Relaxed structures from a DFT study of an O vacancy near the interface of SiO2 on Si0.5Ge0.5(001) strained to Si

They can include metastable forms and reference structures, such as a clean host or a free molecule. Learned potentials proposed many of the starting structures, and made any amorphous part.

A reaction's end (Ge44H9NO68Si89), relaxed in r2SCAN:
211
Lattice="10.8886 0 0 0 10.8886 0 0.5626 0.159 30.5215" pbc="T T T"
O 2.846 8.169 0.138
O 8.359 2.677 0.251
Si 4.384 4.147 0.637
Si 1.677 7.091 0.59
Si 3.916 9.331 0.631
Si 1.306 1.248 0.71
Si 9.124 9.113 0.748
Si 7.267 1.55 0.768
Si 9.43 3.791 0.837
Si 7.482 7.362 0.758
Si 2.784 5.401 1.87
Ge 5.603 8.24 1.945
Si 8.294 5.506 1.991
Ge 0.122 8.239 1.964
Si 2.796 10.89 2.009
Ge 5.704 2.804 2.056
Si 8.264 10.83 2.121
Ge 0.085 2.64 2.175
Ge 4.186 6.776 3.309
Ge 4.2 1.399 3.368
Si 1.513 4.093 3.396
Ge 9.691 6.802 3.427
Si 1.47 9.566 3.43
Si 7.003 4.173 3.474
Si 6.86 9.565 3.487
Ge 9.6 1.277 3.564
Si 2.856 8.19 4.744
Si 2.869 2.779 4.793
Ge 5.537 5.447 4.834
Si 8.287 8.203 4.796
Si 8.301 2.779 4.859
Ge 0.149 5.409 4.85
Ge 0.128 10.822 4.932
Ge 5.514 10.91 4.876
Ge 1.529 1.398 6.23
Si 4.174 4.099 6.241
Ge 1.542 6.835 6.212
Ge 6.953 6.839 6.227
Si 4.133 9.526 6.223
Ge 6.943 1.411 6.253
Si 9.643 4.083 6.261
Si 9.593 9.498 6.273
Si 2.842 5.443 7.636
Si 8.279 5.424 7.626
Ge 5.556 8.23 7.636
Si 2.821 10.872 7.635
Si 8.272 10.88 7.642
Ge 5.565 2.79 7.665
Ge 11.027 2.76 7.668
Ge 11.017 8.187 7.65
Ge 4.161 1.377 9.028
Ge 9.623 6.786 9.039
Ge 9.612 1.364 9.065
Si 1.523 4.106 9.052
Si 6.963 4.114 9.07
Ge 4.172 6.829 9.053
Si 1.49 9.551 9.055
Si 6.931 9.568 9.052
Si 2.866 2.779 10.447
Si 8.271 8.19 10.403
Si 8.283 2.761 10.478
Ge 5.565 5.441 10.465
Ge 11.006 5.4 10.458
Si 2.838 8.234 10.458
Ge 5.544 10.911 10.454
Ge 11.006 10.871 10.483
Ge 1.518 6.8 11.84
Si 9.569 9.512 11.815
Ge 1.546 1.398 11.855
Ge 6.89 1.424 11.899
Si 4.202 4.095 11.88
Si 9.641 4.071 11.885
Ge 6.952 6.839 11.864
Si 4.167 9.592 11.863
Si 8.257 5.393 13.245
Ge 10.935 8.145 13.191
Ge 5.561 8.269 13.243
Si 8.203 10.827 13.197
Ge 11.062 2.759 13.288
Si 2.891 5.447 13.26
Si 2.889 10.952 13.303
Ge 5.529 2.816 13.402
Ge 9.581 1.287 14.522
Si 1.464 9.514 14.472
Ge 9.54 6.783 14.648
Si 1.591 4.122 14.677
Ge 4.218 6.88 14.666
Si 6.891 9.578 14.715
Si 6.967 4.171 14.788
Ge 4.146 1.447 14.891
Si 10.955 10.738 15.805
Si 2.758 8.275 15.936
Si 8.322 2.655 16.011
Ge 10.99 5.42 15.977
Si 8.235 8.188 16.049
Ge 5.734 5.737 16.186
Si 3.013 3.084 16.307
Ge 5.63 10.949 16.259
O 1.071 0.874 16.599
Si 10.059 3.632 17.207
Si 1.639 6.679 17.201
H 2.732 5.688 17.317
Si 9.536 9.625 17.268
Si 3.979 9.627 17.385
Si 7.45 1.081 17.538
Si 4.532 4.334 17.564
Si 0.756 2.011 17.707
O 2.234 2.691 17.751
Ge 6.958 7.162 17.803
O 8.517 10.771 17.836
O 5.674 3.239 18.037
H 3.08 10.556 18.13
H 9.715 4.057 18.573
O 10.141 8.863 18.59
O 1.185 7.066 18.734
Si 5.368 8.573 18.896
O 11.149 1.24 19.041
O 7.36 1.757 19.038
N 4.054 4.935 19.095
H 3.568 5.807 19.216
Si 6.633 3.175 19.341
Si 10.714 7.6 19.429
O 7.67 4.418 19.474
O 9.637 6.383 19.488
Si 8.056 5.993 19.662
O 5.999 9.845 19.748
H 3.702 4.254 19.757
O 4.711 7.603 20.054
Si 10.932 1.245 20.635
O 5.812 3.099 20.718
O 11.112 8.119 20.908
O 9.365 1.206 21.068
O 4.666 0.784 21.246
O 0.71 2.605 21.169
O 7.762 6.348 21.234
Si 5.678 10.414 21.236
O 0.722 10.77 21.216
O 3.29 2.996 21.445
Si 4.747 2.345 21.658
Si 4.572 7.702 21.666
Si 10.958 9.424 21.849
O 1.625 4.975 21.899
O 7.056 10.922 21.887
O 3.05 7.292 22.029
Si 8.626 0.228 22.135
Si 1.822 3.353 22.053
O 4.966 9.222 22.085
O 9.365 9.677 22.063
O 5.533 6.686 22.464
Si 7.032 6.127 22.666
Si 2.342 6.084 22.84
O 7.012 4.561 23.104
O 5.255 2.547 23.18
O 0.78 9.159 23.267
O 8.809 0.86 23.604
O 1.612 2.81 23.554
O 3.487 5.251 23.623
O 1.334 6.69 23.939
O 7.714 6.97 23.872
Si 6.235 3.497 24.055
H 2.041 3.237 24.304
Si 0.663 8.07 24.451
O 10.019 7.758 24.771
O 7.242 2.546 24.881
Si 8.109 1.185 25.012
O 5.36 4.329 25.137
Si 3.947 5.102 25.155
Si 8.582 7.225 25.214
O 7.171 10.812 25.448
O 2.77 4.193 25.814
O 4.076 6.553 25.838
O 1.372 8.634 25.77
O 8.724 5.819 26.025
O 9.312 1.44 26.06
O 7.947 8.368 26.18
O 5.427 8.835 26.218
Si 6.872 9.556 26.436
H 2.838 10.603 26.384
O 0.77 2.687 26.659
Si 4.546 7.66 26.926
Si 2.145 9.437 26.94
Si 2.047 3.564 27.117
Si 10.168 2.243 27.161
O 9.378 3.625 27.5
Si 8.981 5.202 27.502
O 3.24 8.385 27.555
O 3.133 2.624 27.852
O 5.294 4.177 27.92
O 6.912 10.168 27.942
O 5.422 6.856 28.037
O 1.633 4.785 28.082
O 1.084 9.948 28.054
O 5.404 1.472 28.247
O 10.197 6.052 28.19
O 7.615 5.365 28.344
O 10.374 1.204 28.394
Si 4.587 2.838 28.524
Si 6.03 5.465 28.608
Si 6.159 0.244 29.004
Si 0.59 5.544 29.054
Si 11.028 10.768 29.082
O 9.906 9.763 29.692
O 1.41 6.734 29.779
H 7.74 7.296 29.849
O 5.081 10.239 29.822
O 7.245 0.924 29.981
O 4.439 3.137 30.11
O 10.908 4.479 30.117
H 2.431 2.314 30.234
O 5.756 5.393 30.21
O 0.974 0.321 30.389

A reaction's end (Ge44H9NO68Si89), relaxed in r2SCAN:
211
Lattice="10.8886 0 0 0 10.8886 0 0.5626 0.159 30.5215" pbc="T T T"
O 2.85 8.18 0.13
O 8.363 2.686 0.246
Si 4.404 4.151 0.635
Si 1.684 7.1 0.587
Si 3.922 9.34 0.626
Si 1.318 1.265 0.711
Si 9.139 9.123 0.747
Si 7.276 1.556 0.769
Si 9.433 3.801 0.835
Si 7.493 7.373 0.756
Si 2.794 5.408 1.86
Ge 5.61 8.251 1.94
Si 2.804 0.012 2.008
Si 8.3 5.517 1.993
Ge 0.133 8.247 1.968
Ge 5.716 2.812 2.062
Si 8.274 10.839 2.12
Ge 0.087 2.649 2.174
Ge 4.189 6.788 3.302
Ge 4.204 1.412 3.37
Si 1.518 4.105 3.39
Ge 9.696 6.815 3.431
Si 1.476 9.579 3.432
Si 7.008 4.187 3.478
Si 6.864 9.577 3.484
Ge 9.602 1.291 3.566
Si 2.86 8.201 4.743
Si 2.87 2.794 4.793
Ge 5.538 5.463 4.833
Si 8.289 8.218 4.797
Ge 5.519 0.034 4.877
Si 8.304 2.792 4.863
Ge 0.156 5.42 4.851
Ge 0.13 10.836 4.933
Ge 1.529 1.414 6.23
Si 4.17 4.12 6.242
Ge 1.548 6.847 6.214
Ge 6.953 6.855 6.227
Si 4.136 9.539 6.222
Ge 6.943 1.426 6.255
Si 9.646 4.098 6.263
Si 9.592 9.516 6.276
Si 8.279 5.44 7.624
Ge 5.556 8.245 7.638
Ge 11.018 8.201 7.645
Si 2.821 10.886 7.631
Ge 5.561 2.81 7.659
Ge 11.027 2.774 7.672
Si 2.843 5.46 7.65
Si 8.27 10.897 7.651
Ge 4.153 1.401 9.018
Ge 9.622 6.805 9.034
Ge 9.61 1.385 9.075
Si 1.515 4.121 9.062
Si 6.959 4.132 9.066
Ge 4.177 6.85 9.068
Si 1.488 9.565 9.051
Si 6.922 9.585 9.059
Si 8.272 8.205 10.4
Ge 5.529 10.941 10.448
Si 2.858 2.788 10.452
Si 8.273 2.788 10.482
Ge 10.992 5.419 10.464
Ge 5.572 5.456 10.477
Si 2.832 8.257 10.464
Ge 11.004 10.88 10.483
Ge 1.512 6.816 11.841
Si 9.567 9.524 11.818
Ge 1.537 1.402 11.863
Ge 6.88 1.445 11.895
Si 4.196 4.108 11.878
Si 9.613 4.107 11.899
Ge 6.974 6.852 11.874
Si 4.145 9.642 11.865
Ge 10.931 8.157 13.197
Ge 5.569 8.312 13.189
Si 8.195 10.847 13.188
Ge 11.034 2.77 13.262
Si 8.262 5.428 13.314
Si 2.883 5.457 13.254
Si 2.859 0.081 13.352
Ge 5.522 2.833 13.403
Ge 9.561 1.313 14.516
Si 1.435 9.504 14.52
Si 1.554 4.116 14.644
Ge 4.226 6.937 14.591
Ge 9.589 6.814 14.72
Si 6.88 9.594 14.692
Si 6.924 4.191 14.82
Ge 4.139 1.494 14.92
Si 10.914 10.762 15.819
Si 2.746 8.214 15.943
Si 8.311 2.684 16.014
Ge 11.093 5.45 16.039
Si 8.235 8.245 16.057
Ge 5.656 5.781 16.165
Ge 5.605 10.94 16.238
Si 2.971 3.152 16.304
O 1.065 0.886 16.59
Si 10.062 3.658 17.205
Si 1.961 6.465 17.27
Si 9.49 9.702 17.316
Si 3.971 9.589 17.364
Si 7.372 1.121 17.513
Si 4.044 4.8 17.55
Si 0.74 2.014 17.7
O 2.23 2.676 17.77
Ge 6.974 7.146 17.76
O 8.475 10.858 17.94
H 3.083 10.506 18.138
O 5.346 3.855 18.208
O 10.193 8.857 18.546
H 9.693 4.034 18.582
O 1.269 6.989 18.723
O 6.978 1.912 18.902
Si 5.368 8.511 18.853
O 11.152 1.251 19.047
Si 6.407 3.379 19.299
H 2.676 4.002 19.362
N 3.321 4.795 19.371
O 9.669 6.38 19.442
Si 10.782 7.574 19.358
O 7.625 4.446 19.514
H 2.791 5.624 19.634
Si 8.084 6.013 19.642
O 5.989 9.78 19.723
O 4.744 7.48 20.004
H 4.013 4.598 20.091
Si 10.891 1.211 20.631
O 5.609 3.268 20.713
O 11.163 8.096 20.847
O 9.31 1.119 21.012
O 4.734 0.797 21.191
O 0.627 2.569 21.233
O 7.805 6.388 21.221
Si 5.666 10.369 21.197
O 0.709 10.75 21.206
O 3.196 2.846 21.627
Si 4.566 7.649 21.614
Si 4.72 2.333 21.686
Si 10.977 9.376 21.812
O 7.049 10.792 21.895
O 1.601 4.907 21.951
O 3.054 7.18 21.958
O 4.872 9.195 22.005
O 9.383 9.604 22.046
Si 8.616 0.141 22.114
Si 1.727 3.28 22.164
O 5.556 6.683 22.44
Si 7.065 6.14 22.645
Si 2.356 6.027 22.854
O 7.042 4.57 23.076
O 5.334 2.507 23.169
O 0.812 9.109 23.224
O 8.818 0.803 23.568
O 3.518 5.202 23.617
O 1.432 2.81 23.672
O 7.726 6.98 23.864
Si 6.292 3.49 24.035
O 1.391 6.672 23.964
H 1.908 3.209 24.409
Si 0.692 8.054 24.438
O 7.32 2.553 24.849
O 10.05 7.728 24.751
Si 8.156 1.172 24.986
O 5.401 4.299 25.121
Si 3.99 5.076 25.152
Si 8.604 7.223 25.203
O 7.2 10.824 25.455
O 1.385 8.656 25.747
O 2.809 4.189 25.831
O 4.132 6.539 25.807
O 9.379 1.43 26.009
O 8.727 5.816 26.013
O 7.987 8.379 26.166
O 5.462 8.831 26.207
Si 6.904 9.559 26.434
H 2.87 10.6 26.387
O 0.804 2.697 26.667
Si 4.58 7.65 26.904
Si 2.168 9.432 26.93
Si 10.198 2.237 27.138
Si 2.081 3.567 27.137
O 9.388 3.61 27.468
Si 8.999 5.19 27.485
O 3.261 8.363 27.521
O 3.16 2.615 27.863
O 5.316 4.175 27.912
O 6.935 10.161 27.944
O 5.45 6.851 28.021
O 1.11 9.937 28.049
O 1.67 4.786 28.102
O 5.436 1.47 28.234
O 10.225 6.037 28.157
O 7.64 5.356 28.34
O 10.389 1.192 28.367
Si 4.619 2.833 28.524
Si 6.055 5.461 28.602
Si 6.179 0.241 29.002
Si 0.606 5.547 29.052
Si 11.053 10.768 29.07
O 9.932 9.768 29.691
O 1.408 6.748 29.777
H 7.754 7.305 29.846
O 5.089 10.243 29.812
O 7.259 0.921 29.985
O 4.478 3.13 30.109
O 10.907 4.488 30.11
O 5.774 5.396 30.202
H 2.451 2.349 30.254
O 1.004 0.343 30.364

A reaction's end (Ge44H9NO68Si89), relaxed in r2SCAN:
211
Lattice="10.8886 0 0 0 10.8886 0 0.5626 0.159 30.5215" pbc="T T T"
O 2.879 8.146 0.134
O 8.393 2.655 0.25
Si 4.41 4.139 0.627
Si 1.707 7.073 0.589
Si 3.949 9.309 0.627
Si 1.33 1.228 0.706
Si 9.151 9.092 0.743
Si 7.295 1.532 0.761
Si 9.462 3.77 0.841
Si 7.513 7.337 0.756
Si 2.814 5.382 1.868
Ge 5.634 8.215 1.941
Ge 5.732 2.789 2.043
Si 8.326 5.484 1.992
Ge 0.151 8.219 1.961
Si 2.822 10.865 2.003
Si 8.29 10.808 2.115
Ge 0.118 2.618 2.177
Ge 4.22 6.75 3.306
Ge 4.23 1.378 3.357
Si 1.547 4.071 3.395
Ge 9.725 6.78 3.426
Si 1.502 9.539 3.43
Si 7.036 4.146 3.467
Si 6.891 9.54 3.483
Ge 9.633 1.248 3.559
Si 2.89 8.161 4.741
Si 2.903 2.755 4.79
Ge 0.183 5.385 4.849
Ge 5.574 5.418 4.828
Si 8.32 8.181 4.794
Si 8.334 2.75 4.851
Ge 0.159 10.794 4.931
Ge 5.543 10.887 4.868
Ge 1.564 1.369 6.223
Ge 6.975 1.383 6.245
Si 4.213 4.072 6.238
Ge 1.581 6.804 6.214
Ge 6.989 6.809 6.22
Si 4.167 9.497 6.215
Si 9.677 4.053 6.253
Si 9.624 9.472 6.276
Si 2.889 5.414 7.639
Si 8.315 5.393 7.617
Ge 0.165 8.158 7.646
Ge 5.591 8.2 7.627
Si 2.852 10.839 7.627
Si 8.301 10.857 7.644
Ge 0.175 2.732 7.661
Ge 5.597 2.755 7.662
Ge 4.2 1.329 9.021
Si 1.579 4.059 9.043
Ge 9.671 6.742 9.03
Si 6.962 9.531 9.047
Ge 9.647 1.343 9.063
Si 6.995 4.087 9.058
Ge 4.21 6.813 9.062
Si 1.52 9.525 9.054
Si 2.9 2.712 10.446
Ge 11.08 5.367 10.441
Si 8.319 8.154 10.38
Si 8.323 2.751 10.47
Ge 5.602 5.409 10.461
Si 2.869 8.22 10.468
Ge 11.031 10.841 10.483
Ge 5.564 10.855 10.459
Ge 1.565 6.774 11.847
Ge 7.002 6.819 11.84
Si 9.609 9.462 11.811
Ge 1.574 1.338 11.878
Ge 6.935 1.377 11.857
Si 4.226 4.052 11.853
Si 9.711 4.057 11.864
Si 4.172 9.574 11.91
Si 8.379 5.432 13.207
Ge 10.99 8.121 13.211
Ge 5.587 8.211 13.226
Si 8.229 10.778 13.167
Ge 11.087 2.714 13.287
Ge 5.575 2.766 13.333
Si 2.933 5.402 13.252
Si 2.864 10.899 13.399
Ge 9.662 1.16 14.5
Si 7.118 4.088 14.602
Si 1.503 9.363 14.629
Si 1.591 4.109 14.669
Ge 4.37 6.723 14.659
Ge 9.593 6.826 14.722
Si 6.889 9.556 14.673
Ge 4.15 1.504 14.875
Si 8.384 2.6 15.87
Si 10.969 10.658 15.931
Ge 11.015 5.379 16.04
Si 2.873 8.011 16.006
Ge 5.964 5.505 16.096
Si 8.251 8.281 16.096
Ge 5.55 10.894 16.164
Si 3.056 3.197 16.312
O 1.121 0.869 16.572
Si 10.035 3.563 17.198
Si 7.229 1.226 17.353
Si 1.592 6.61 17.41
Si 3.968 9.542 17.366
Si 9.36 9.826 17.433
Si 4.23 4.919 17.546
Si 0.803 1.994 17.688
O 2.271 2.706 17.735
H 4.327 6.45 17.684
Ge 6.958 7.14 17.744
O 8.343 0.147 17.903
H 3.008 10.456 18.047
N 2.52 5.39 18.423
H 9.592 3.961 18.549
O 6.671 2.144 18.584
O 0.919 7.534 18.568
H 1.956 4.583 18.692
O 4.96 4.21 18.841
Si 5.351 8.5 18.879
O 9.735 9.084 18.86
O 11.22 1.202 19.024
H 2.812 5.861 19.283
Si 6.29 3.486 19.402
O 7.57 4.491 19.473
O 9.602 6.449 19.51
Si 10.508 7.801 19.482
Si 8.013 6.054 19.669
O 5.94 9.802 19.731
O 4.755 7.499 20.064
Si 10.948 1.256 20.613
O 5.906 3.047 20.897
O 9.362 1.208 20.99
O 11.041 8.188 20.959
O 0.716 2.636 21.117
Si 5.667 10.387 21.22
O 4.661 0.761 21.305
O 7.739 6.366 21.259
O 0.736 10.817 21.268
O 3.302 2.969 21.512
Si 4.753 2.317 21.749
Si 4.589 7.665 21.672
O 1.646 4.984 21.842
O 7.071 10.897 21.809
Si 10.966 9.486 21.925
Si 1.82 3.36 22.041
O 3.051 7.285 22.009
Si 8.613 0.295 22.115
O 4.983 9.184 22.079
O 9.394 9.77 22.201
O 5.517 6.646 22.506
Si 7.027 6.107 22.697
Si 2.336 6.081 22.819
O 7.018 4.542 23.141
O 5.233 2.518 23.287
O 0.836 9.184 23.31
O 8.713 1.041 23.536
O 1.516 2.862 23.542
O 3.461 5.245 23.621
O 1.31 6.679 23.904
O 7.706 6.961 23.894
Si 6.223 3.504 24.115
H 1.979 3.246 24.294
Si 0.674 8.059 24.458
O 10.018 7.776 24.741
Si 8.098 1.226 25.01
O 7.205 2.578 25.001
O 5.355 4.39 25.156
Si 3.926 5.125 25.155
Si 8.599 7.223 25.217
O 7.215 10.8 25.413
O 2.768 4.193 25.812
O 4.036 6.583 25.828
O 1.378 8.558 25.805
O 9.343 1.438 26.02
O 8.769 5.819 26.023
O 7.972 8.362 26.191
O 5.454 8.832 26.196
H 2.81 10.583 26.323
Si 6.898 9.557 26.417
O 0.789 2.669 26.66
Si 4.562 7.67 26.913
Si 2.153 9.422 26.934
Si 10.182 2.229 27.146
Si 2.062 3.552 27.118
O 9.395 3.611 27.49
Si 9.004 5.19 27.499
O 3.28 8.416 27.565
O 3.153 2.611 27.844
O 5.313 4.162 27.913
O 6.933 10.176 27.919
O 5.437 6.842 28.006
O 1.103 9.947 28.049
O 1.652 4.769 28.085
O 5.418 1.458 28.248
O 10.216 6.033 28.203
O 7.63 5.357 28.328
O 10.369 1.181 28.375
Si 4.605 2.827 28.52
Si 6.046 5.455 28.59
Si 6.184 0.234 28.997
Si 0.614 5.527 29.06
Si 11.037 10.759 29.074
O 9.927 9.742 29.687
O 1.436 6.719 29.779
H 7.774 7.267 29.846
O 5.12 10.215 29.819
O 7.275 0.911 29.97
O 4.459 3.129 30.105
O 10.942 4.459 30.124
H 2.468 2.289 30.234
O 5.772 5.389 30.194
O 0.978 0.323 30.379

A reaction's end (Ge44H9NO68Si89), relaxed in HSE06:
211
Lattice="10.8886 0 0 0 10.8886 0 0.5626 0.159 30.5215" pbc="T T T"
O 2.858 8.165 0.152
O 8.36 2.681 0.27
Si 4.407 4.155 0.646
Si 1.692 7.087 0.605
Si 3.926 9.325 0.646
Si 1.323 1.238 0.719
Si 7.275 1.549 0.782
Si 7.503 7.362 0.78
Si 9.145 9.117 0.76
Si 9.434 3.789 0.855
Si 2.804 5.405 1.88
Si 8.303 5.505 2.013
Ge 0.135 8.236 1.979
Ge 5.616 8.238 1.956
Si 2.798 10.877 2.025
Ge 5.712 2.802 2.071
Si 8.273 10.829 2.129
Ge 0.096 2.632 2.18
Ge 4.194 6.781 3.32
Ge 4.199 1.399 3.377
Si 1.524 4.093 3.396
Ge 9.698 6.805 3.443
Si 1.476 9.562 3.45
Si 7.006 4.176 3.489
Si 6.868 9.568 3.494
Ge 9.604 1.28 3.574
Si 2.87 2.784 4.801
Ge 5.539 5.452 4.845
Si 2.862 8.19 4.756
Si 8.29 8.209 4.804
Si 8.305 2.783 4.867
Ge 0.16 5.406 4.855
Ge 0.128 10.823 4.942
Ge 5.517 10.912 4.881
Ge 1.529 1.404 6.236
Si 4.168 4.109 6.249
Ge 1.549 6.833 6.221
Ge 6.955 6.845 6.234
Si 4.135 9.53 6.229
Ge 6.943 1.415 6.258
Si 9.645 4.088 6.265
Si 9.588 9.505 6.283
Si 8.281 5.428 7.625
Ge 5.554 8.236 7.643
Ge 11.017 8.189 7.645
Si 2.821 10.875 7.635
Ge 5.562 2.799 7.66
Ge 11.024 2.765 7.675
Si 2.842 5.447 7.655
Si 8.268 10.886 7.654
Ge 4.154 1.391 9.019
Ge 9.621 6.795 9.035
Si 1.486 9.553 9.049
Ge 9.606 1.376 9.075
Si 1.513 4.112 9.064
Si 6.959 4.121 9.064
Ge 4.173 6.84 9.07
Si 6.922 9.576 9.061
Si 2.858 2.78 10.447
Si 8.27 8.197 10.398
Ge 5.53 10.931 10.449
Si 8.269 2.779 10.48
Ge 5.572 5.445 10.471
Ge 10.992 5.412 10.464
Si 2.827 8.248 10.463
Ge 11.002 10.869 10.477
Ge 1.509 6.809 11.845
Si 9.564 9.515 11.812
Ge 1.537 1.39 11.851
Ge 6.878 1.437 11.899
Si 4.194 4.099 11.871
Si 9.607 4.099 11.891
Ge 6.97 6.843 11.868
Si 4.139 9.63 11.858
Ge 11.033 2.761 13.243
Si 2.887 5.447 13.247
Ge 10.925 8.156 13.199
Ge 5.56 8.298 13.181
Si 8.195 10.834 13.183
Si 2.859 0.071 13.339
Si 8.254 5.418 13.302
Ge 5.515 2.826 13.401
Ge 9.566 1.306 14.502
Si 1.437 9.508 14.516
Si 1.553 4.104 14.623
Ge 4.221 6.927 14.594
Ge 9.575 6.805 14.707
Si 6.871 9.583 14.679
Si 6.917 4.189 14.812
Ge 4.129 1.477 14.91
Si 10.913 10.759 15.814
Si 2.741 8.212 15.935
Si 8.312 2.68 15.984
Ge 11.091 5.444 16.002
Si 8.211 8.228 16.046
Ge 5.646 5.77 16.172
Ge 5.6 10.926 16.225
Si 2.95 3.128 16.287
O 1.042 0.865 16.628
Si 10.058 3.659 17.172
Si 1.953 6.455 17.24
Si 9.475 9.687 17.284
Si 3.965 9.581 17.364
Si 7.377 1.117 17.477
Si 4.035 4.749 17.528
Si 0.732 2.026 17.705
O 2.219 2.684 17.752
Ge 6.955 7.144 17.769
O 8.472 10.851 17.9
H 3.078 10.506 18.124
O 5.335 3.822 18.207
H 9.674 4.062 18.535
O 10.173 8.843 18.511
O 1.233 6.971 18.684
O 6.999 1.908 18.862
Si 5.359 8.522 18.871
O 11.136 1.308 19.07
Si 6.419 3.362 19.279
N 3.41 4.942 19.348
Si 10.767 7.573 19.331
H 2.411 5.111 19.424
O 9.655 6.384 19.445
O 7.624 4.443 19.483
Si 8.077 6.004 19.641
H 3.859 5.787 19.713
O 5.967 9.79 19.741
H 3.645 4.159 19.954
O 4.748 7.498 20.048
Si 10.897 1.24 20.65
O 5.667 3.223 20.708
O 11.161 8.12 20.808
O 9.322 1.157 21.048
O 4.713 0.796 21.22
O 7.797 6.357 21.222
Si 5.665 10.385 21.213
O 0.706 10.764 21.194
O 0.643 2.58 21.272
O 3.228 2.907 21.545
Si 4.732 2.342 21.674
Si 4.587 7.674 21.664
Si 10.97 9.388 21.782
O 7.054 10.824 21.881
O 1.617 4.922 21.972
O 3.079 7.201 22.002
O 4.894 9.215 22.043
O 9.378 9.619 22.015
Si 8.62 0.156 22.118
Si 1.77 3.296 22.156
O 5.585 6.713 22.477
Si 7.085 6.138 22.66
Si 2.364 6.045 22.877
O 7.031 4.575 23.101
O 5.302 2.533 23.169
O 0.794 9.11 23.196
O 8.812 0.775 23.589
O 3.518 5.221 23.645
O 1.558 2.787 23.661
O 7.782 6.968 23.861
Si 6.275 3.489 24.042
O 1.384 6.693 23.969
H 2.006 3.213 24.398
Si 0.699 8.085 24.432
O 7.298 2.535 24.835
O 10.069 7.766 24.796
Si 8.143 1.165 24.995
O 5.39 4.288 25.139
Si 3.987 5.074 25.175
Si 8.626 7.234 25.217
O 7.191 10.823 25.477
O 1.425 8.716 25.706
O 2.802 4.188 25.844
O 4.136 6.529 25.836
O 9.361 1.447 26.013
O 8.758 5.832 26.029
O 7.974 8.38 26.166
O 5.457 8.824 26.232
H 2.897 10.629 26.442
Si 6.895 9.556 26.451
O 0.8 2.688 26.677
Si 4.573 7.646 26.926
Si 2.176 9.45 26.933
Si 10.191 2.236 27.144
Si 2.072 3.561 27.146
O 9.394 3.616 27.477
Si 9.006 5.194 27.498
O 3.248 8.361 27.522
O 3.158 2.622 27.874
O 5.324 4.167 27.93
O 5.434 6.844 28.046
O 1.092 9.928 28.038
O 6.919 10.161 27.958
O 1.651 4.774 28.11
O 10.222 6.034 28.191
O 5.42 1.467 28.269
O 7.636 5.363 28.332
O 10.377 1.178 28.36
Si 4.612 2.837 28.542
Si 6.055 5.457 28.614
Si 6.173 0.238 29.023
Si 0.604 5.535 29.074
Si 11.047 10.76 29.067
O 9.937 9.762 29.706
O 1.423 6.721 29.8
O 5.095 10.238 29.842
H 7.769 7.284 29.872
O 7.255 0.918 29.999
O 4.458 3.151 30.12
O 10.905 4.483 30.134
O 5.789 5.386 30.214
O 1.008 0.342 30.349
H 2.493 2.314 30.281
